Formula & Symmetry & Case & Functional & Remark & Result \\
\hline
Tl2SnTe5 & Fmmm & Sb substituting for Te (4-fold site), 1 in 20 & HSE06 & doubtful: it includes the strain energy of another functional's geometry & substitution energy 0.28 eV \\
monoclinic GeSe2Sn & P2_1/m & sheet, 1 layer thick & optB86b-vdW & - & electron affinity 3.54 eV \\
tetragonal Al4Ni & I4/mmm & - & HISS & - & theoretical band gap 0.00 eV \\
ScZrZn3 & Cmcm & (001) surface, 8.5 Å film & SG4 & - & work function 3.90 eV \\
cubic Co4NbRh & F-43m & Fe substitutional on Co (Fe_Co), on 1 of 16 sublattice sites & HSE06 & doubtful: the cell isn't fully relaxed & density of states within about 0.4 eV of the Fermi level 0.378 states/eV per atom; spin polarisation near the Fermi level -30.06 %; net spin moment of the cell 32.35 μB; largest spin moment on one atom 3.307 μB \\
tetragonal MgSe4SiTl2 & I-42m & - & r2SCAN & - & bulk modulus 30 GPa \\
rhombohedral CMgN2 & R-3m & (11-20) slab, t_film = 9.8 Å & PBEsol & - & surface energy 0.73 J/m2 \\
rhombohedral Cl6SnSrTl2 & R3 & neutral Tl vacancy (V_Tl) (site 2 of 2), 30-atom host supercell & r2SCAN & - & net spin moment of the cell 1 μB; largest spin moment on one atom 0.304 μB \\
ordered chalcopyrite P2SnZn & - & Y substitutional on Sn (Y_Sn), on 1 of 8 sublattice sites & PBEsol & - & substitution energy -0.50 eV \\
tetragonal Au4Cu & I4/m & (100) slab, t_film = 6.4 Å & HSE06 & doubtful & density of states within about 0.2 eV of the Fermi level 0.262 states/eV per atom \\
FePtPd3Ni3 & P-4m2 & Al substituting for Ni (next to 4 Ni, 4 Pd and 4 Pt), 1 in 12 & PBEsol & - & lattice constant a 3.700 Å; lattice constant c 7.552 Å; mean distance from the doped site to its 12 nearest neighbours 2.651 Å; change in volume per atom 0.591 % \\
monoclinic Cl6Mg2Mn & C2/m & sheet, 2-layer & r2SCAN & - & electron affinity 3.77 eV \\
tetragonal Ag2BeS4Sn & I-4 & - & r2SCANh & - & theoretical band gap 2.12 eV \\
rhombohedral FeMg2O6Ta & R3 & Cl substitutional on O (Cl_O) (site 1 of 2), Cl doping level: 4.17% & r2SCAN+rVV10 & not the ground state & net spin moment of the cell 19 μB; largest spin moment on one atom 3.952 μB \\
monoclinic CdSe6Sn5 & C2/m & - & r2SCAN & - & lattice constant a 7.331 Å; lattice constant b 12.63 Å; lattice constant c 7.357 Å \\
orthorhombic GdO4Sr2 & Pbam & (010) slab, t_film = 5.0 Å & HSE06 & - & largest spin moment on one atom 6.832 μB \\
tetragonal NbSe8Zn7 & P-4m2 & distant pair & PBEsol & doubtful: the moment doesn't fit the electron count, so bands are partly filled on this k-mesh & net spin moment of the cell 5.857 μB; largest spin moment on one atom 1.636 μB \\
SiO2 & Ama2 & P substituting for O (site 3 of 3), 1 in 24 & r2SCAN+D3(BJ) & - & net spin moment of the cell 1 μB; largest spin moment on one atom 0.356 μB \\
tetragonal Al5MoTi2 & P4/mmm & neutral antisite Ti on the Al sublattice (Ti_Al) (next to 8 Al and 4 Mo), relative to the pure elements, supercell of 32 atoms & PET-OMat-S (machine-learned potential) & - & formation energy -0.76 eV \\
triclinic Ga3In5S4Se4 & P1 & Br substitutional on Se (Br_Se) (site 2 of 4), on 1 of 8 sublattice sites & HSE06+D3(BJ) & doubtful: a missing or small moment may come from starting with too little spin, or none & net spin moment of the cell 0.000 μB; largest spin moment on one atom 0.000 μB \\
trigonal Ag3As2Ca3Sb & P31m & neutral Ca vacancy (V_Ca), relative to the pure elements, supercell of 27 atoms & LDA & doubtful: it includes the strain energy of another functional's geometry & formation energy 3.67 eV \\
orthorhombic CN2OZr4 & Cmmm & - & SevenNet-0 (machine-learned potential) & - & volume 12.5 Å³/atom \\
orthorhombic CrFe2Rh3 & Cmmm & - & PBEsol & doubtful; without LO-TO splitting & highest zone-center phonon 283 cm-1 \\
tetragonal As2Ga5PSb2 & I-4m2 & - & PBEsol & - & lowest optical phonon at the zone centre (negative if imaginary) 46.92 cm⁻¹ \\
tetragonal RhTi2 & I4/mmm & Mn substitutional on Ti (Mn_Ti), on 1 of 18 sublattice sites & r2SCAN & - & substitution energy 0.70 eV \\
Ga2Mg2S2Se3 & - & Cl substitutional on S (Cl_S) in a sheet, Cl doping level: 25% & r2SCAN & - & height between the outermost atoms 12.82 Å; mean distance from the doped site to its nearest neighbour 2.565 Å; change in area per atom 0.966 % \\
hexagonal AgAl3Ta2 & P6_3/mmc & neutral antisite Al on the Ag sublattice (Al_Ag), 36-atom host supercell & r2SCAN & - & mean outward shift of the defect site's first shell of neighbours 0.033 Å; largest shift of a host atom 0.067 Å \\
In2PAs & P3m1 & neutral As vacancy (site 3 of 4), 48-atom cell, from the pure elements & PBEsol & doubtful & formation energy 2.34 eV \\
trigonal CoCuH6K2 & P-3m1 & - & HLE17 & doubtful & hole mass (harmonic mean over directions) 2.177 m_e \\
trigonal MnSeTe & P3m1 & sheet, 2-layer & rVV10 & - & mean distance to the nearest neighbour 2.579 Å; height between the outermost atoms 9.056 Å; mean spacing of the layers 6.049 Å \\
monoclinic Ca2GaPd6 & C2/m & (001) slab, t_film = 11.7 Å & MS-PBEl & - & density of states within about 0.2 eV of the Fermi level 0.374 states/eV per atom \\
monoclinic Fe4NiPd2Pt2 & C2/m & (100) slab, t_film = 10.7 Å & PBEsol & - & magnetic moment 1.53 μB/atom \\